Ca7Mg2N6 [No. 12] by r²SCAN → highest polar longitudinal frequency 569 cm-1
Ba2Gd2Si4O13 [C2/c] by r2SCAN and HSE06 → highest polar longitudinal frequency 1093 cm-1
6H-ZnSe by r²SCAN → highest polar longitudinal frequency 249 cm-1; vs observed: ZnSe (zincblende, F-43m): zone-centre LO phonon = 250 cm⁻¹
AgCuGa2Se4 [No. 82] by r²SCAN → highest polar longitudinal frequency 264 cm-1
Y6TaO12 [R-3] by r2SCAN and PBEsol → highest polar longitudinal frequency 584 cm-1
Pb2Mn2CrO9 [No. 2] by r2SCAN+U and HSE06 → highest polar longitudinal frequency 977 cm-1
SrZrO3 [No. 127] by r²SCAN → highest polar longitudinal frequency 740 cm-1
NaTiO(AsO4) [P21/c] by r²SCAN → highest polar longitudinal frequency 941 cm-1